| Formula | Space group | Case | Method | Remark | Result |
|---|---|---|---|---|---|
| Al2TeS | P4/mmm | - | HSE06 hybrid DFT | - | mean density of states in a window of roughly ±0.4 eV centred on E_F 0.281 states/eV per atom |
| Ca2ZrSnN4 | P2/m | neutral native calcium interstitial (Ca_i), simulation box of 32 atoms | HSE06 hybrid DFT | - | computed width of the largest electronic gap close to E_F 1.856 eV; computed energy gap between occupied and unoccupied states 0.157 eV |
| ceria (CeO2) | - | niobium-on-cerium substitution (Nb_Ce), on 1 of 8 sublattice sites | DFT-LDA | - | total magnetization of the cell 1 μ_B; maximum site-projected spin moment 0.164 μ_B |
| Ir5RhAl6 | Cmmm | - | PBEsol+DMFT | - | highest long-lived on-site d-electron moment in the paramagnetic (PM) phase 0.071 μ_B; largest instantaneous d-shell magnetic moment 1.124 μ_B; QP mass enhancement 1.024 |
| FePt5 | P-62m | - | MEAM (force field) | - | Voigt–Reuss–Hill shear modulus 76.22 GPa; Young's modulus E in the Hill approximation 209.1 GPa; second-order elastic constant C11 386.6 GPa; second-order elastic constant C12 227.3 GPa; second-order elastic constant C13 204.7 GPa; second-order elastic constant C33 393.7 GPa |
| Cr2ZnC | R-3m | - | MACE-MPA-0 (machine-learned potential) | - | mean atomic volume 11.2 Å³ per atom |
| Al8PAs7 | R3 | neutral native phosphorus interstitial (P_i), vs. pure elements, 64 atoms/cell | r2SCAN+D3(BJ) | doubtful: it includes the strain energy of another functional's geometry | E_form 2.24 eV |
| SrAg2Zn | R3m | (11-20) slab, t_film = 6.8 Å | DFT-LDA | doubtful: the cells may differ in a second way, such as a distortion that only some of them made, so their differences needn't come from the stated change | vacuum work function 2.71 eV |
| Pd5Au4Bi | P4/mmm | - | HSE06 hybrid DFT | - | mean density of states in a window of roughly ±0.2 eV centred on E_F 0.256 states/eV per atom |
| U2Ir2Sn | P4/mbm | - | DFT (PBEsol) | - | net spin moment 0.36 μB per atom |
| SnGe4Si7 | P3m1 | neutral tin-on-silicon antisite defect (Sn_Si) (site 5 of 7), vs. pure elements, 36 atoms/cell | DFT (PBEsol) | - | E_form 0.21 eV |
| LaIrSn | P-62m | (10-10) slab, t_film = 6.4 Å | r2SCAN+SOC | - | vacuum work function 2.46 eV |
| RbInP | C2/m | - | DFT (PBEsol) | - | transverse sound velocity v_t of the polycrystalline aggregate 2.068 km/s; θ_D^el 224.1 K |
| Rb3LaCl6 | R-3 | barium-on-lanthanum substitution (Ba_La), on 1 of 4 sublattice sites | SOGGA | doubtful: it includes the strain energy of another functional's geometry | ΔE_sub 3.62 eV |
| HfSiO4 | I4_1/amd | carbon-on-oxygen substitution (C_O), on 1 of 24 sublattice sites | DFT (PBEsol) | - | total magnetization of the cell 2 μ_B; maximum site-projected spin moment 0.728 μ_B |
| Ba2Pd6AlSb | R-3m | (11-20) surface, 6.8 Å film | r2SCAN meta-GGA | doubtful: the cells may differ in a second way, such as a distortion that only some of them made, so their differences needn't come from the stated change | height difference between the highest and lowest nuclei in the film 5.458 Å |
| K3NO3 | I4cm | sulfur-on-oxygen substitution (S_O) (6-fold site), on 1 of 12 sublattice sites | HSE06 hybrid DFT | - | computed energy gap between occupied and unoccupied states 1.644 eV |
| SnGe11 | Pm | antimony-on-germanium substitution (Sb_Ge) (site 1 of 11), on 1 of 44 sublattice sites | DFT (PBEsol) | doubtful | ΔE_sub 0.53 eV |
| CsCl-type CoSi | - | indium-on-cobalt substitution (In_Co), 3.12% In-doped | DFT (PBEsol) | doubtful | total magnetization of the cell 11.87 μ_B |
| HgZnS2 | Pmc2_1 | (010) slab, t_film = 20.7 Å | DFT (PBEsol) | - | surface energy per unit area 0.26 J/m^2 |
| Zr5SnSb2 | C2/c | - | HSE06 hybrid DFT | - | mean density of states in a window of roughly ±0.4 eV centred on E_F 0.595 states/eV per atom |
| NbVMn2 | P4/mmm | Mg substituting for Mn, 12.5% Mg | r2SCAN meta-GGA | - | mean density of states in a window of roughly ±0.4 eV centred on E_F 0.546 states/eV per atom |
| In4NAs3 | P2_1 | lead-on-indium substitution (Pb_In) (site 2 of 4), on 1 of 16 sublattice sites | HSE06 hybrid DFT | - | ΔE_sub 0.64 eV |
| Hf2InN | P6_3/mmc | zirconium-on-hafnium substitution (Zr_Hf), on 1 of 16 sublattice sites | HSE06 hybrid DFT | - | mean density of states in a window of roughly ±0.4 eV centred on E_F 0.288 states/eV per atom |
| Hf2Pt9Bi | P4/mmm | neutral platinum-on-hafnium antisite defect (Pt_Hf), simulation box of 24 atoms | optPBE-vdW | - | mean density of states in a window of roughly ±0.4 eV centred on E_F 0.613 states/eV per atom |
| Ti2PtNiGe2 | P-4m2 | neutral missing nickel atom (V_Ni), simulation box of 24 atoms | r2SCAN+rVV10 | - | computed energy gap between occupied and unoccupied states 0.143 eV |
| YScAl4 | F-43m | Mg substituting for Sc, 1 in 8 | DFT (PBEsol) | - | mean density of states in a window of roughly ±0.4 eV centred on E_F 0.545 states/eV per atom |
| Cr4InGeC2 | P-6m2 | aluminum-on-germanium substitution (Al_Ge), on 1 of 4 sublattice sites | MS0 | doubtful: it includes the strain energy of another functional's geometry | ΔE_sub -3.74 eV |
| Nb6InS8 | P3 | neutral missing sulfur atom (V_S) (site 2 of 4), vs. pure elements, 30 atoms/cell | DFT (PBEsol) | - | E_form 3.31 eV |
| CaSb | R3m | (11-20) slab, t_film = 9.7 Å | r2SCAN meta-GGA | - | average nearest-neighbor distance 3.034 Å; height difference between the highest and lowest nuclei in the film 7.745 Å; shortest interatomic distance 2.939 Å |
| MgCdZnSe3 | Imm2 | - | PBEsol+D3(BJ) | doubtful: it includes the strain energy of another functional's geometry | enthalpy of formation -0.72 eV atom⁻¹ |
| MgZnS2 | Pnma | (010) slab, t_film = 7.3 Å | SevenNet-0 (machine-learned potential) | doubtful: the cells may differ in a second way, such as a distortion that only some of them made, so their differences needn't come from the stated change | surface energy per unit area 0.44 J/m^2 |